Calculated properties

At the r2SCAN + spin-orbit coupling level, HgMgSSe (R3m, #160) shows a spin splitting ΔE_VB of 0.00 meV, an energy separation of the spin-split conduction bands of 0.00 meV and a spin-splitting coefficient α for conduction electrons of 0.33 eV Å.

At the r2SCAN + spin-orbit coupling level, BiO9Pa2Rb3 (P-3m1, #164) shows a spin splitting ΔE_VB of 0.00 meV, a valence-band spin-splitting strength α_v of 0.00 eV Å, an energy separation of the spin-split conduction bands of 0.00 meV and a spin-splitting coefficient α for conduction electrons of 0.00 eV Å.

According to r2SCAN + spin-orbit coupling, double perovskite La2LiNbO6 has a spin splitting ΔE_VB of 0.00 meV, a valence-band spin-splitting strength α_v of 0.00 eV Å, an energy separation of the spin-split conduction bands of 0.00 meV and a spin-splitting coefficient α for conduction electrons of 0.00 eV Å.

According to r2SCAN + spin-orbit coupling, Ag2CaF8Hf (Pmmm, #47) has a spin splitting ΔE_VB of 0.00 meV, a valence-band spin-splitting strength α_v of 0.00 eV Å, an energy separation of the spin-split conduction bands of 0.00 meV and a spin-splitting coefficient α for conduction electrons of 0.00 eV Å.